Computed values

Task: estimate the PET-OMat-S (machine-learned potential) result for Sc6Ru3Pt2 (Immm) (remark: without LO-TO splitting).
Answer: highest phonon wavenumber at q = 0 (without LO–TO splitting) 283 cm^-1

Q: What does rSCAN give for AlAuV<sub>2</sub> (I4/mmm) (remark: doubtful)?
A: The average Fermi velocity is 3.597 10⁵ m/s.

Q: What does r2SCAN give for NiAu3In (I4mm) (+2% biaxial strain in the (100) plane)?
A: The electronic density of states near the Fermi level (within about 0.2 eV) is 0.507 states/eV per atom, the strain energy is 1.180 meV atom⁻¹ and the mean biaxial stress (tension positive) is 0.508 GPa.

Q: What does MACE-MPA-0 (machine-learned potential) give for Sn<sub>2</sub>AlCo<sub>2</sub> (P-3m1) (remark: without LO-TO splitting)?
A: The highest phonon wavenumber at q = 0 (without LO–TO splitting) is 275 cm^-1.

Q: What does evGW@r2SCAN give for ZnSnAsP (I212121) (+3.6% uniaxial strain along [100], other dimensions held)?
A: The theoretical band gap is 0.89 eV.

Q: What does r2SCAN-L give for InFe<sub>2</sub>Si (P4/mmm) (constrained to the Fe<sub>2</sub>AlSi lattice)?
A: The net magnetic moment μ is 0.08 μ_B/atom.

Task: estimate the PET-OMAD-S+D3(BJ) (machine-learned potential) result for C10H16O5 (P1) (at 1 GPa).
Answer: lowest zone-centre optic mode frequency (negative when imaginary) 74.38 cm^-1

Q: What does r2SCAN give for Hf2ZrSn2Se10 (P-3m1) (remark: doubtful: it includes the strain energy of another functional's geometry)?
A: The formation enthalpy is -1.11 eV atom⁻¹.